compound; symmetry; case; functional; remark; result
rhombohedral BaTiO3; R3m; interstitial Ru; DD-RSH-CAM; "a lower state may be missing; less sure for a partly filled d or f shell; this method missed its lab check"; "(4+/3+) defect level above the top of the valence band 1.55 eV; (4+/3+) defect level below the bottom of the conduction band 3.64 eV; (3+/2+) defect level above the top of the valence band 2.70 eV; (3+/2+) defect level below the bottom of the conduction band 2.49 eV; (2+/+) defect level above the top of the valence band 3.12 eV; (2+/+) defect level below the bottom of the conduction band 2.07 eV"
Ir(111) with a (2×2) O adlayer at quarter-monolayer coverage in fcc hollows; -; "band of the bend of CH bonded to two C and Ru (mixed with the C-C stretch of CH bonded to two C and Ru; the highest in wavenumber of 7 such; 3 modes per cell) at the reacting site after the step RuCp2 → C10H9Ru* + H* (RuCp2 dissociates at a C-H bond of a ring), 1.0 nm² per periodic cell"; r²SCAN+rVV10; "such values missed their lab check in r2SCAN+rVV10; the product may have lower forms"; "intensity-weighted ⟨ν̃_harm⟩ 1427 cm^-1; harmonic frequency ω of the deuterated analog (D for H) 1307 cm^-1"
rhombohedral Bi2Te3; R-3m, No. 166; interstitial potassium (K_i); HSE; "a lower state may be missing; this method missed its lab check"; "highest stable charge state 1 e; lowest stable charge state 0.00 e"
monoclinic Ga2O3; -; aluminum-calcium pair (Al_Ga–Ca_Ga), Ga site (6 × O, 1.94–2.07 Å), q = -1; r²SCAN; such values missed their lab check; "initial-state ΔBE(O 1s) vs. defect-free crystal (single atom at r = 1.3 Å from defect center) -1.37 eV; initial-state ΔBE(O 1s) vs. defect-free crystal (single atom at r = 1.5 Å from defect center) -0.92 eV; initial-state ΔBE(O 1s) vs. defect-free crystal (single atom at r = 2.4 Å from defect center) -0.43 eV; initial-state ΔBE(O 1s) vs. defect-free crystal (single atom at r = 2.5 Å from defect center) -0.50 eV; initial-state ΔEB(O 1s), defective minus perfect crystal, for a single atom 2.7 Å from the defect centre (lower signed value of 2 site types there) -1.21 eV; O 1s BE shift vs. defect-free bulk in the initial-state approximation (single atom 2.7 Å from the defect centre, higher-valued of 2 environments at this distance) -0.85 eV"